PET-OMat-S (machine-learned potential) gives TiNb2Cd (P4_2/mmc) a shear modulus (Hill average) of 17.45 GPa, a Young's modulus (Hill average) of 50.02 GPa, an elastic constant C11 of 187.7 GPa, an elastic constant C12 of 98.62 GPa, an elastic constant C13 of 93.81 GPa and an elastic constant C33 of 180.9 GPa.
PET-OMat-S (machine-learned potential) gives Ti8Co3Ag (P4/mmm) a shear modulus (Hill average) of 59.21 GPa, a Young's modulus (Hill average) of 154.2 GPa, an elastic constant C11 of 219.7 GPa, an elastic constant C12 of 84.48 GPa, an elastic constant C13 of 94.84 GPa and an elastic constant C33 of 184.3 GPa.
MACE-MPA-0 (machine-learned potential) gives ThSnSe3 (P21/m) a shear modulus (Hill average) of 21.54 GPa, a Young's modulus (Hill average) of 53.98 GPa, a Poisson's ratio (Hill average) of 0.253, a longitudinal speed of sound in a polycrystal of 3.102 km/s, a transverse speed of sound in a polycrystal of 1.784 km/s and an elastic Debye temperature of 192.4 K.
DFT (r2SCAN) gives CsK2Cl3 (P-3m1) a shear modulus (Hill average) of 8.76 GPa, a Young's modulus (Hill average) of 22.49 GPa, an elastic constant C11 of 27.53 GPa, an elastic constant C12 of 9.44 GPa and an elastic constant C13 of 14.02 GPa.